Calculated properties

When HfPdFeGa in No. 216 is calculated with MACE-MPA-0 (machine-learned potential) (remark: not the ground state), the speed of sound (longitudinal, polycrystalline) is 4.120 km s⁻¹, the v_t (polycrystal) is 1.928 km s⁻¹ and the θ_D from elastic constants is 261.7 K.